Task: estimate the DFT-PBEsol result for the (100) surface plane of tetragonal BaZn2Sn2 (P4/nmm, No. 129) (4.7 Å film).
Answer: work function 3.46 eV